Formula, System, Theory, Remark, "Removal energy (at the easiest site found, with any ligands taken from the surface) [eV]"
"initially bare Rh(111), after adsorbing 8.0 Cl per nm²", "removal of one surface atom as RhCl(g), 0.75 nm² cell", r²SCAN+rVV10, not checked against measurements; an upper bound; r2SCAN+rVV10's magnetism here may be an artefact, 5.93